a GaAs<sub>1−x</sub>Sb<sub>x</sub> (x = 0.625)/InP heterostructure on InP(001) was studied in HSE06 + SOC, where its conduction band step from GaAs<sub>0.375</sub>Sb<sub>0.625</sub> to InP equals -0.199 eV, its valence band step from InP to GaAs<sub>0.375</sub>Sb<sub>0.625</sub> equals 0.936 eV, its calculated band gap E<sub>g</sub> of GaAs<sub>0.375</sub>Sb<sub>0.625</sub> equals 0.648 eV and its calculated band gap E<sub>g</sub> of InP equals 1.384 eV.
YZn12 on GaN(10-10) was studied in r²SCAN with HSE06 band edges (remark: this method failed its lab check), where its n-SBH equals 1.20 eV and its p-SBH equals 1.95 eV.